Computed values

According to r2SCAN+rVV10, cubic Ta(110)/cubic SrF₂(111), fit 3 (remark: this method failed a lab check: work of separation) has a work of separation of 0.695 J/m².
According to r2SCAN+rVV10, Fd-3m TiW(110) [bcc (110)] on Pm-3m ErMg(110) has a work of separation of 3.04 J/m², a shortest distance across of 2.95 Å and a contact potential of 0.815 eV.
At the r2SCAN+rVV10 level, orthorhombic YScO₃(100)/tetragonal ZnGeP₂(110) shows a work of separation of 1.28 J/m², a shortest distance across of 1.87 Å and an interface dipole of -1.32 eV.
At the r2SCAN+rVV10 level, R-3 MgPdF6(01-12) on R-3c Al2O3(01-12) shows a work of separation of 1.05 J/m², a shortest distance across of 1.81 Å and an interface dipole of 1.99 eV.
According to r2SCAN+rVV10, tetragonal TaO₂(101)/trigonal Sb₂Te(0001), fit 2 has a work of separation of 0.811 J/m², a shortest distance across of 2.76 Å and a contact potential of -1.00 eV.
According to r2SCAN+rVV10, cubic ScPtSb(110)/tetragonal CuGaSe₂(110) has a work of separation of 1.11 J/m², a shortest distance across of 2.39 Å and an interface dipole of -0.766 eV.
At the r2SCAN+rVV10 with HSE06 band edges level, Pbcn AlTaO4(010) on Pnna BiTaO4(110) shows a valence offset (film less substrate) of 0.158 eV and a conduction offset (film less substrate) of 0.927 eV.
According to r2SCAN+rVV10 with HSE06 band edges, Cmce KO(110) on I-42d CuInSe2(110) has a valence offset (film less substrate) of -0.183 eV and a conduction offset (film less substrate) of 3.31 eV.
At the r2SCAN+rVV10 with HSE06 band edges level, a film of cubic KCl(100) on hexagonal CdSe(101̄0) shows a valence offset (film less substrate) of -2.07 eV and a conduction offset (film less substrate) of 3.07 eV.
According to r2SCAN+rVV10, phosphorene on PtTe2 has a binding energy of 19.3 meV/Å², a spacing of 3.51 Å and an interface dipole of 0.125 eV.
According to r2SCAN, Ag₇Sn [Fm3̄m] has a bulk modulus of 96 GPa.
As measured, Pd on CdS has a Schottky barrier for electrons of 0.62 eV (298 K, chemically prepared surface, photoresponse). At the r2SCAN with HSE06 band edges level, Pd/CdS(101̄0) (remark: this method failed a lab check: a barrier's change between two contacts on one III–V crystal; this method failed a lab check: a barrier's change between two nitrides or other such compounds on Si or Ge) shows an electron barrier of 0.475 eV and a hole barrier of 1.69 eV.
According to r2SCAN+rVV10 with HSE06 band edges, ZrS₃ monolayer contacted by In(001) (remark: this method failed a lab check: a barrier's change between two contacts, against spectra) has an electron barrier of 0.0677 eV and a hole barrier of 1.96 eV.
According to HSE06+SOC, the ZnO–Zn₀.₈₇₅Cd₀.₁₂₅O heterointerface grown on In₀.₁₂₅Ga₀.₈₇₅N(0001) has an electron barrier from the first layer into the second of -0.289 eV, a calculated first layer's gap of 2.47 eV and a calculated second layer's gap of 2.12 eV.
According to r2SCAN+rVV10, a vertical WSeS/WSSe heterostructure of monolayers has a binding energy of 17.8 meV/Å², a spacing of 3.51 Å and an interface dipole of 0.0502 eV.
At the r2SCAN+rVV10 level, cubic Cu(111)/monoclinic BaO₂H₂(001) shows a shortest distance across of 2.03 Å and an interface dipole of 2.30 eV.